[RPBE] Mo substituting for Co at the Σ11 (113)[1-10] symmetric tilt grain boundary in fluorite CoSi2, 1.07 solute atoms per nm² (remark: not checked against measurements): most-stable-site segregation energy, bulk CoSi₂ same-site reference, negative when bound = -1.94 eV